Task: estimate the r2SCAN+rVV10 result for a nanosheet of TaTeSe.
Answer: density of states N(E) averaged over approximately EF ± 0.2 eV 0.837 states/eV per atom

Q: What does PBEsol give for the manganese selenide MnSe (P63/mmc) (remark: not the ground state)?
A: The Fermi-level density of states is 0.551 states/eV per atom, the Fermi velocity averaged over the Fermi surface is 4.026 10⁵ m/s, the spin polarization near EF is 11.35 % and the largest local magnetic moment (spin contribution) is 3.922 μ_B.

Task: estimate the rSCAN result for NbN (Fm-3m) (remark: doubtful: it includes the strain energy of another functional's geometry).
Answer: formation energy from the elements -1.1 eV/atom
In experiments on NbN (phase not stated), the formation enthalpy is -59 kcal/mol (298 K).

Q: What does rev-vdW-DF2 give for InGaPI (P4mm)?
A: The density of states N(E) averaged over approximately EF ± 0.2 eV is 0.443 states/eV per atom and the Fermi velocity averaged over the Fermi surface is 6.486 10⁵ m/s.